Simulation summary

1. 2H-MoS2 in P63/mmc, F on S's site next to P on S's site, 2H polytype, at the measured lattice, charge 0: r²SCAN Bader charge on a single Mo atom at 1.7 Å from the defect centre 1.21 e, S Bader charge (mean of 2 atoms, 2.7 Å from defect centre) -0.64 e, partial charge q from Bader analysis of one Mo atom 2.8 Å away from the defect center, the lower in signed value of 2 types there 1.17 e, q_Bader(Mo) for one atom 2.8 Å from the defect center (higher of 2 distinct values at this distance) 1.31 e, S Bader charge (mean of 2 atoms, 3.4 Å from defect centre) -0.63 e, partial charge q from Bader analysis of one Mo atom 3.6 Å away from the defect center, the lower in signed value of 2 types there 1.18 e
2. bare Mo(110) surface, surface Mo atom (bonded to 10 Mo, and to 3 C and Co of the adsorbate; 0.5 Å above the adsorbate-free surface's top heavy atom) beside intact adsorbed dicobalt hexacarbonyl tert-butylacetylene, surface coverage 0.65 nm⁻²: r2SCAN on r2SCAN+rVV10 geometries (remark: partly dissociated, with a bond stretched by over 18%) Bader effective charge of molybdenum in the ground state 0.83 e, atoms-in-molecules (AIM) charge on Mo with the core vacancy present and its charge counted 0.35 e